Simulation summary

formula & space group & system & experiment & theory & remark & electron effective mass m* [mₑ] \\
\hline
anti-K2NiF4-type Ca$_4$Bi$_2$O & - & - & - & HLE16 & - & 0.30 \\
CsMg$_3$ZnPAs$_2$ & Pmm2 & -1.5% equibiaxial strain in (010) & - & GAM & - & 0.23 \\
hcp Ar & P63/mmc & at 2 GPa & Ar (solid, Fm-3m) at ambient pressure: electron mass = 0.5 m_e (from Wannier series of Xe impurity, impurity exciton spectra) & r²SCAN+rVV10 & - & 0.49 \\
Sn$_6$H$_{12}$N$_3$OP & R3m & - & - & r²SCAN+rVV10 & - & 0.84 \\
AgTlMnTe$_2$ & F222 & - & - & DFT (PBEsol) & doubtful & 0.41 \\
BePbN$_2$ & I-42d & - & - & DFT (PBEsol) & doubtful: the gap is so narrow that the bands may be inverted & 0.05 \\
Rb2LaReN4 & I-4 & - & - & DFT (r2SCAN) & - & 0.70 \\
Li$_2$AgF$_3$ & P-3m1 & - & - & WC & - & 1.01 \\